Cs3As2Br6Cl3 in P-3m1
functional: r²SCAN+rVV10
field gradient Vzz (As): -3.41 ×10²¹ V/m²
field gradient's asymmetry (As): 0.00
quadrupole coupling size (As): 25.7 MHz
highest NQR line (As): 12.8 MHz
field gradient Vzz (Br): 41.7 ×10²¹ V/m²
field gradient's asymmetry (Br): 0.01

CLYC (caesium lithium yttrium chloride)
functional: r²SCAN+rVV10
field gradient Vzz (Cs): 0.00 ×10²¹ V/m²
field gradient Vzz (Li): 0.00 ×10²¹ V/m²
field gradient Vzz (Y): 0.00 ×10²¹ V/m²
field gradient Vzz (Cl): 4.27 ×10²¹ V/m²
field gradient's asymmetry (Cl): 0.00
quadrupole coupling size (Cl): 8.44 MHz

V4W2Zn3C3 in C2/c
functional: r2SCAN
field gradient Vzz (W): 12.4 ×10²¹ V/m²
field gradient's asymmetry (W): 0.05

Ca2Rh2Sn in P4/mbm
functional: r2SCAN
field gradient Vzz (Sn): 8.57 ×10²¹ V/m²
field gradient's asymmetry (Sn): 0.00

V2Ni9Ga in P4/mmm
functional: r2SCAN
field gradient Vzz (V): 1.22 ×10²¹ V/m²
field gradient's asymmetry (V): 0.00
quadrupole coupling size (V): 1.54 MHz
highest NQR line (V): 0.330 MHz
field gradient Vzz (Ga): 0.50 ×10²¹ V/m²
field gradient's asymmetry (Ga): 0.00

InSn2Br5 in I4/mcm
functional: r²SCAN+rVV10
field gradient Vzz (In): 0.58 ×10²¹ V/m²
field gradient's asymmetry (In): 0.00
quadrupole coupling size (In): 10.9 MHz
highest NQR line (In): 1.82 MHz
field gradient Vzz (Sn): 11.1 ×10²¹ V/m²
field gradient's asymmetry (Sn): 0.71

SmMnB4 in Pbam
functional: r2SCAN
field gradient Vzz (Mn): 4.80 ×10²¹ V/m²
field gradient's asymmetry (Mn): 0.72
quadrupole coupling size (Mn): 38.3 MHz
highest NQR line (Mn): 10.6 MHz

lithium cyanide (LiCN) in Pnma
functional: r2SCAN
field gradient Vzz (N): -7.53 ×10²¹ V/m²
field gradient's asymmetry (N): 0.04
quadrupole coupling size (N): 3.72 MHz
highest NQR line (N): 2.83 MHz

Ca3Al2As4 in C2/c
functional: r2SCAN
field gradient Vzz (Al): 0.61 ×10²¹ V/m²
field gradient's asymmetry (Al): 0.42
quadrupole coupling size (Al): 2.15 MHz
highest NQR line (Al): 0.626 MHz

CuAg2ZnGa in Imm2
functional: r2SCAN
field gradient Vzz (Cu): -1.53 ×10²¹ V/m²
field gradient's asymmetry (Cu): 0.73
quadrupole coupling size (Cu): 8.12 MHz
highest NQR line (Cu): 4.40 MHz
field gradient Vzz (Zn): 6.02 ×10²¹ V/m²
field gradient's asymmetry (Zn): 0.30

C16H12BrMnN2O3S in P-1
functional: r²SCAN+rVV10
field gradient Vzz (Mn): 3.81 ×10²¹ V/m²
field gradient's asymmetry (Mn): 0.61
quadrupole coupling size (Mn): 30.4 MHz
highest NQR line (Mn): 8.57 MHz
field gradient Vzz (S): -23.3 ×10²¹ V/m²
field gradient's asymmetry (S): 0.80

Y6MgAl5 in Cmmm
functional: r2SCAN
field gradient Vzz (Mg): -0.09 ×10²¹ V/m²
field gradient's asymmetry (Mg): 0.86
quadrupole coupling size (Mg): 0.428 MHz
highest NQR line (Mg): 0.116 MHz

Sc5SbSe4 in Immm
functional: r2SCAN
field gradient Vzz (Sb): -3.90 ×10²¹ V/m²
field gradient's asymmetry (Sb): 0.27
quadrupole coupling size (Sb): 51.2 MHz
highest NQR line (Sb): 15.2 MHz

Sr3W2O9 in C2/c
functional: r2SCAN
field gradient Vzz (W): 25.3 ×10²¹ V/m²
field gradient's asymmetry (W): 0.87

Sr2Rh4IrSn3 in P-4m2
functional: r2SCAN
field gradient Vzz (Sr): -1.35 ×10²¹ V/m²
field gradient's asymmetry (Sr): 0.41
quadrupole coupling size (Sr): 9.97 MHz
highest NQR line (Sr): 1.64 MHz

SrCuF6 in R-3m
functional: r2SCAN
field gradient Vzz (Sr): -2.05 ×10²¹ V/m²
field gradient's asymmetry (Sr): 0.00
quadrupole coupling size (Sr): 15.1 MHz
highest NQR line (Sr): 2.52 MHz
field gradient Vzz (Cu): 0.25 ×10²¹ V/m²
field gradient's asymmetry (Cu): 0.00